Simulation summary

Task: estimate the RPBE against the same mixture relaxed again result for Mo4Ge3Si5 in P4/nmm (compare: mixture).
Answer: E$_{RPBE}$(compound) − E$_{RPBE}$(competing-phase mixture) 25 meV per atom

Q: What does DFT-r2SCAN give for the W$_{2}$P (110) surface in P2$_{1}$/m?
A: The E$_{surf}$ is 2.2 J m-2.

Task: estimate the r²SCAN+U result for CuFeO3 in Pnma.
Answer: calculated lowest direct bandgap 0.63 eV

Task: estimate the DFT-HSE06 result for AgGaAl$_{2}$P$_{2}$S$_{2}$ in Pmc2$_{1}$ (carriers: holes).
Answer: minimum effective mass of holes over all directions at the HSE06 level 0.25 m0, maximum effective mass of holes over all directions with the HSE06 hybrid functional 3.00 m0, assured m*$_{DOS}$,h (HSE06) 0.89 m0, N$_{v}$*K* for holes (HSE06) 1.8, assured hole Fermi surface complexity factor (HSE06) 1.8 and minimum vertical separation between the two highest valence bands near the VBM (HSE06) 0.10 eV